First-principles data

r²SCAN predicts that monoclinic Ba2Cu2HfS5 (space group C2/m, No. 12) has a formation energy per atom of -1.68 eV per atom.
rev-vdW-DF2 predicts that NaSi (space group P3m1) has a formation energy per atom of 0.03 eV per atom.